DFT results

compound, space group, case, method, remark, result
PbAgNa₂Cl₆, "R3, #146", "F_{Cl} defect (site 2 of 2), 1 in 24", LDA, "doubtful: the cells may differ in a second way, such as a distortion that only some of them made, so their differences needn't come from the stated change", average DOS within approximately ±0.4 eV of the Fermi level 0.270 states/eV per atom
Y2RhSi2, C2/m, "Pt substituting for Rh, 1 in 6", r2SCAN, -, average DOS within approximately ±0.4 eV of the Fermi level 0.561 states/eV per atom
Nb₂TiPtS₈, "P3m1, #156", "neutral Pt_{S} defect (site 5 of 8), 36-atom cell", HISS, -, average DOS within approximately ±0.4 eV of the Fermi level 0.320 states/eV per atom
NiCo₅Mn₄, "P4/mmm, #123", "neutral V_{Ni} defect, 40-atom cell", BEEF-vdW, -, average DOS within approximately ±0.4 eV of the Fermi level 1.133 states/eV per atom; spin polarisation in the vicinity of the Fermi level 14.65 %; net μ_spin per cell 75.63 Bohr magnetons; maximum local spin moment 2.975 Bohr magnetons
Y5Sb3, P63/mcm, "In substituting for Sb, 1 in 12", PBEsol, -, average DOS within approximately ±0.4 eV of the Fermi level 0.789 states/eV per atom
CoTi₃S₆, "R3̄, #148", "neutral Co_{S} defect, 30-atom cell", HSE06, "doubtful: the cells may be in different spin or electronic states, so their differences needn't come from the stated change", average DOS within approximately ±0.4 eV of the Fermi level 0.227 states/eV per atom
FeSi2, P4/mmm, -, r2SCAN+rVV10, -, average DOS within approximately ±0.4 eV of the Fermi level 0.386 states/eV per atom
Rb₅KAsBi, "P3m1, #156", -, optB88-vdW, -, average DOS within approximately ±0.4 eV of the Fermi level 0.848 states/eV per atom
Zn₃Ag₉La, "P1̄, #2", -, SOGGA11, -, average DOS within approximately ±0.4 eV of the Fermi level 0.420 states/eV per atom
Cu₃AgCo₂, "P3m1, #156", "Ni_{Cu} defect (next to 3 Ag and 9 Cu), 16.7% Ni", r2SCAN, -, average DOS within approximately ±0.4 eV of the Fermi level 0.563 states/eV per atom; maximum local spin moment 1.952 Bohr magnetons
Pt₄TiS₃Se₇, "Cm, #8", "Sb_{Se} defect (site 5 of 7), 7.14% Sb", LDA, -, average DOS within approximately ±0.4 eV of the Fermi level 0.211 states/eV per atom
CoTeS₂, "R3̄m, #166", -, r2SCAN, -, average DOS within approximately ±0.4 eV of the Fermi level 0.413 states/eV per atom